Calculated properties

Pt9MnSc2 in I4/mmm, I4/mmm order with 67% unlike pairs
functional: r²SCAN+rVV10
remark: not the ground state; doubtful: it includes the strain energy of another functional's geometry
energy relative to the P4/mmm order: 11.04 meV/atom

SrTaNO2 in P4mm
functional: DFT-PBEsol
hole mass (harmonic mean over directions): 0.481 m_e
shear modulus (Hill average): 88.88 GPa
Young's modulus (Hill average): 223.8 GPa
elastic constant C11: 375.6 GPa
elastic constant C12: 99.33 GPa